| Compound | Symmetry | Case | Method | Remark | Result |
|---|---|---|---|---|---|
| Ba3Ir4Ge16 | I4/mmm | r2SCAN structure | r²SCAN | - | (ρ₀λ)_a, constant mean free path 21.9 ×10⁻¹⁶ Ω m²; c-axis ρ₀λ figure of merit in the constant-mean-free-path approximation 31.3 ×10⁻¹⁶ Ω m²; ρλ (constant λ, from direction-averaged σ) 24.4 ×10⁻¹⁶ Ω m² |
| MgCu2-type ZrW₂ | - | r2SCAN-relaxed structure | HSE | - | product of bulk resistivity and electron mean free path, ρ₀λ, for constant mean free path 17.7 ×10⁻¹⁶ Ω m² |
| Ni₂AuSn₄ | No. 166 | r2SCAN-relaxed structure | HSE | - | (ρ₀λ)_a, constant mean free path 10.3 ×10⁻¹⁶ Ω m²; c-axis ρ₀λ figure of merit in the constant-mean-free-path approximation 23.3 ×10⁻¹⁶ Ω m²; ρλ (constant λ, from direction-averaged σ) 12.6 ×10⁻¹⁶ Ω m² |
| K₂Au₃ | No. 71 | structure optimized with r2SCAN, axes chosen so that c > b > a | LAK | - | (ρ₀λ)_a, constant mean free path 22.0 ×10⁻¹⁶ Ω m²; product of bulk resistivity and electron mean free path for current along b, with constant mean free path 21.4 ×10⁻¹⁶ Ω m²; c-axis ρ₀λ figure of merit in the constant-mean-free-path approximation 58.7 ×10⁻¹⁶ Ω m²; ρλ (constant λ, from direction-averaged σ) 27.5 ×10⁻¹⁶ Ω m² |
| Ba₂NiSi₃ | No. 189 | r2SCAN-relaxed structure | GGA-PBEsol | - | (ρ₀λ)_a, constant mean free path 56.4 ×10⁻¹⁶ Ω m²; c-axis ρ₀λ figure of merit in the constant-mean-free-path approximation 13.7 ×10⁻¹⁶ Ω m²; ρλ (constant λ, from direction-averaged σ) 27.7 ×10⁻¹⁶ Ω m² |
| MgPd₅P | No. 123 | r2SCAN-relaxed structure | LAK | - | (ρ₀λ)_a, constant mean free path 21.1 ×10⁻¹⁶ Ω m²; c-axis ρ₀λ figure of merit in the constant-mean-free-path approximation 13.9 ×10⁻¹⁶ Ω m²; ρλ (constant λ, from direction-averaged σ) 18.0 ×10⁻¹⁶ Ω m² |
| Mo3Pt2N | P4132 | r2SCAN structure | HSE | - | product of bulk resistivity and electron mean free path, ρ₀λ, for constant mean free path 73.1 ×10⁻¹⁶ Ω m² |
| Hf₂Si | No. 140 | - | HSE | not checked against measurements | (ρ₀λ)_a, constant mean free path 34.8 ×10⁻¹⁶ Ω m²; c-axis ρ₀λ figure of merit in the constant-mean-free-path approximation 12.3 ×10⁻¹⁶ Ω m²; orientation-averaged ρ₀λ figure of merit in the constant-mean-free-path approximation 21.6 ×10⁻¹⁶ Ω m² |
| LuOs2 | P63/mmc | r2SCAN structure | r²SCAN | - | (ρ₀λ)_a, constant mean free path 15.8 ×10⁻¹⁶ Ω m²; c-axis ρ₀λ figure of merit in the constant-mean-free-path approximation 6.37 ×10⁻¹⁶ Ω m²; ρλ (constant λ, from direction-averaged σ) 10.6 ×10⁻¹⁶ Ω m² |
| Rh₃InPbS₂ | No. 166 | r2SCAN-relaxed structure | r²SCAN | - | (ρ₀λ)_a, constant mean free path 37.0 ×10⁻¹⁶ Ω m²; c-axis ρ₀λ figure of merit in the constant-mean-free-path approximation 105 ×10⁻¹⁶ Ω m²; ρλ (constant λ, from direction-averaged σ) 47.3 ×10⁻¹⁶ Ω m² |
| Hf₃AlN | No. 63 | r²SCAN meta-GGA geometry, axes labelled b, c, a from longest to shortest | r2SCAN + SOC | - | (ρ₀λ)_a, constant mean free path 8.07 ×10⁻¹⁶ Ω m²; product of bulk resistivity and electron mean free path for current along b, with constant mean free path 63.4 ×10⁻¹⁶ Ω m²; c-axis ρ₀λ figure of merit in the constant-mean-free-path approximation 20.3 ×10⁻¹⁶ Ω m²; ρλ (constant λ, from direction-averaged σ) 15.9 ×10⁻¹⁶ Ω m² |
| ZrRhGe | No. 62 | at the r2SCAN equilibrium geometry, lattice constants ordered b < a < c | r²SCAN | - | (ρ₀λ)_a, constant mean free path 23.4 ×10⁻¹⁶ Ω m²; product of bulk resistivity and electron mean free path for current along b, with constant mean free path 15.2 ×10⁻¹⁶ Ω m²; c-axis ρ₀λ figure of merit in the constant-mean-free-path approximation 14.8 ×10⁻¹⁶ Ω m²; ρλ (constant λ, from direction-averaged σ) 17.0 ×10⁻¹⁶ Ω m² |
| Nb | No. 229 | r2SCAN-relaxed structure | r²SCAN | - | product of bulk resistivity and electron mean free path, ρ₀λ, for constant mean free path 3.97 ×10⁻¹⁶ Ω m² |
| Nb₅Pd₄P₄ | No. 87 | r2SCAN-relaxed structure | HSE | - | (ρ₀λ)_a, constant mean free path 25.5 ×10⁻¹⁶ Ω m²; c-axis ρ₀λ figure of merit in the constant-mean-free-path approximation 22.3 ×10⁻¹⁶ Ω m²; ρλ (constant λ, from direction-averaged σ) 24.4 ×10⁻¹⁶ Ω m² |
| HgCd2 | I4/mmm | r2SCAN structure | r2SCAN + SOC | - | (ρ₀λ)_a, constant mean free path 11.7 ×10⁻¹⁶ Ω m²; c-axis ρ₀λ figure of merit in the constant-mean-free-path approximation 11.9 ×10⁻¹⁶ Ω m²; ρλ (constant λ, from direction-averaged σ) 11.8 ×10⁻¹⁶ Ω m² |
| Mo₃Te₄ | No. 148 | r2SCAN-relaxed structure | LAK | - | (ρ₀λ)_a, constant mean free path 91.2 ×10⁻¹⁶ Ω m²; c-axis ρ₀λ figure of merit in the constant-mean-free-path approximation 173 ×10⁻¹⁶ Ω m²; ρλ (constant λ, from direction-averaged σ) 108 ×10⁻¹⁶ Ω m² |
| ScGe₂ | No. 63 | structure optimized with r2SCAN, axes chosen so that b > a > c | r²SCAN | - | (ρ₀λ)_a, constant mean free path 12.9 ×10⁻¹⁶ Ω m²; product of bulk resistivity and electron mean free path for current along b, with constant mean free path 19.4 ×10⁻¹⁶ Ω m²; c-axis ρ₀λ figure of merit in the constant-mean-free-path approximation 9.55 ×10⁻¹⁶ Ω m²; ρλ (constant λ, from direction-averaged σ) 12.8 ×10⁻¹⁶ Ω m² |
| ZrPtSi | No. 62 | at the r2SCAN equilibrium geometry, lattice constants ordered b < a < c | GGA-PBEsol | - | (ρ₀λ)_a, constant mean free path 150 ×10⁻¹⁶ Ω m²; product of bulk resistivity and electron mean free path for current along b, with constant mean free path 93.7 ×10⁻¹⁶ Ω m²; c-axis ρ₀λ figure of merit in the constant-mean-free-path approximation 130 ×10⁻¹⁶ Ω m²; ρλ (constant λ, from direction-averaged σ) 120 ×10⁻¹⁶ Ω m² |
| SrPd₂Bi₂ | No. 11 | at the r2SCAN equilibrium geometry, lattice constants ordered b < a < c | LAK | without dispersion, so weakly bound layers or chains may lie too far apart | ρλ (constant λ, from direction-averaged σ) 19.6 ×10⁻¹⁶ Ω m² |
| Ti₂Cu | No. 139 | r2SCAN-relaxed structure | GGA-PBEsol | - | (ρ₀λ)_a, constant mean free path 14.9 ×10⁻¹⁶ Ω m²; c-axis ρ₀λ figure of merit in the constant-mean-free-path approximation 17.0 ×10⁻¹⁶ Ω m²; ρλ (constant λ, from direction-averaged σ) 15.6 ×10⁻¹⁶ Ω m² |
| tetragonal LaPt₂Ge₂ | - | r2SCAN-relaxed structure | r²SCAN | - | (ρ₀λ)_a, constant mean free path 10.1 ×10⁻¹⁶ Ω m²; c-axis ρ₀λ figure of merit in the constant-mean-free-path approximation 53.2 ×10⁻¹⁶ Ω m²; ρλ (constant λ, from direction-averaged σ) 13.8 ×10⁻¹⁶ Ω m² |
| YPdZn | No. 62 | at the r2SCAN equilibrium geometry, lattice constants ordered b < a < c | r²SCAN | - | (ρ₀λ)_a, constant mean free path 15.9 ×10⁻¹⁶ Ω m²; product of bulk resistivity and electron mean free path for current along b, with constant mean free path 10.3 ×10⁻¹⁶ Ω m²; c-axis ρ₀λ figure of merit in the constant-mean-free-path approximation 36.9 ×10⁻¹⁶ Ω m²; ρλ (constant λ, from direction-averaged σ) 16.0 ×10⁻¹⁶ Ω m² |
| Rh2As | Fm-3m | r2SCAN structure | HSE | - | product of bulk resistivity and electron mean free path, ρ₀λ, for constant mean free path 10.4 ×10⁻¹⁶ Ω m² |
| Mo₃B₂ | No. 127 | - | LAK | not checked against measurements | (ρ₀λ)_a, constant mean free path 8.24 ×10⁻¹⁶ Ω m²; c-axis ρ₀λ figure of merit in the constant-mean-free-path approximation 9.99 ×10⁻¹⁶ Ω m²; orientation-averaged ρ₀λ figure of merit in the constant-mean-free-path approximation 8.75 ×10⁻¹⁶ Ω m² |